Simulation summary

the reaction CH2C(C)CH* → CH2CC* + CH* on Al-terminated RuAl(100) precovered with 1.9 tmm per nm² (1.07 nm² cell, tmm: trimethylenemethane) was studied in harmonic transition-state theory on RPBE//rev-vdW-DF2 (remark: the barrier may be far too high, as the path may not begin at the reactant's lowest pose), where its log10 of the forward rate constant in s⁻¹ (200 °C) equals -3.3, its log10 of the forward rate constant in s⁻¹ (300 °C) equals -0.4, its log10 of the forward rate constant in s⁻¹ (400 °C) equals 1.7 and its log10 of the backward rate constant in s⁻¹ (300 °C, per site at unit coverages) equals 0.2. Within PBEsol on HSE06 geometries, Mg on C's site next to O on C's site in C [Fd-3m] (charge 0, spin 1, about Cs symmetry, nucleus: Mg with 1 O at 1.73 Å and 10 C at 1.83 to 2.59 Å, part of the defect, 2.43 Å from the atom with the most spin) (remark: the ground state is unsure) is found to have a quadrupole coupling eQVzz/h of ²⁵Mg of 27.3 MHz and a net spin on the atom (in its Voronoi cell) of 0.075 electrons. Within r2SCAN on r2SCAN+rVV10 geometries, a surface Mo atom (bonded to 10 Mo, and to Ge of the adsorbate; level with the adsorbate-free surface's top heavy atom) beside reacted GeCl4 (split into Ge (on Mo) and 4 × Cl (on Mo)) on bare Mo(110) slab (θ = 0.89 nm⁻²) (remark: other products may be lower) is found to have a Bader charge of Mo (ground state) of 0.03 e and a Bader charge of Mo (with the core hole, counting its charge) of -0.44 e. A Zn atom (bonded to 5 O; 3.46 Å from the defect) at an O vacancy (charge 0; the missing O was bonded to 2 Ga and 1 Zn; nearest metals Ga at 1.5 Å, Ga at 1.5 Å, Zn at 2.0 Å, Ga at 2.9 Å and Zn at 3.5 Å) in amorphous InGaZnO_x (In/Ga/Zn molar ratio 1/3/2) was studied in r²SCAN (remark: such values missed their lab check; a learned potential made the glass; the sign means little, as η is near 1), where its quadrupole coupling C_Q of ⁶⁷Zn equals -16.9 MHz and its field-gradient asymmetry η equals 0.99. an adatom of Ti on free-standing monolayer TiS3 was studied in r2SCAN+rVV10 + spin-orbit coupling (remark: depends on the cell's size; the same atoms are lower as another defect; such values missed their lab check), where its transition level above valence band (+1/0) equals 0.22 eV, its transition level below conduction band (+1/0) equals 0.30 eV and its transition level relative to the vacuum level (+1/0) equals -5.37 eV. A defect pair of N substituting for O and a Ga-site vacancy in beta-Ga2O3 (with the Ga site 4-coordinated by O (⟨d⟩ = 1.84 Å) and the O site 3-coordinated by Ga (⟨d⟩ = 1.87 Å), net spin moment 1 μ_B at q = -1, 0 μ_B at q = -2, q = -1 metastable) was studied in r²SCAN (remark: one charge is never the lowest (negative U); from an extrapolated curve; such barriers missed their lab check, and real ones can be far lower), where its Marcus capture barrier (electron capture at charge -1) equals 0.01 eV. A surface Pt atom (bonded to 9 Pt, and to O of the adsorbate; 0.1 Å above the adsorbate-free surface's top heavy atom) beside the adsorbed product of the step AlMe2(OiPr) → AlMe(OiPr)* + Me* on bare Pt(111) (coverage 0.94 per nm²) was studied in r2SCAN on r2SCAN+rVV10 geometries (remark: the program warned about the relaxation's electronic state; the product may have lower forms), where its Bader charge of Pt (ground state) equals 0.12 e and its Bader charge of Pt (with the core hole, counting its charge) equals 0.14 e. Within PW6B95-D3(BJ)//ωB97X-D3(BJ), the entrance-channel complex of the gas-phase AlH(CH3)2 + H2O2 → AlH(CH3)(OOH) + CH4 protolysis (spin singlet) (remark: not checked against measurements) is found to have an enthalpy at 298 K relative to the separated reactants of -73.2 kJ/mol.